DFT results

r²SCAN gives CuGeNiZn2 [P2/m] (m/n superlattice, m = 1, n = 1) an avg. distance from Ni to its 11 NNs of 2.542 Å and an avg. distance from Cu to its 11 NNs of 2.559 Å.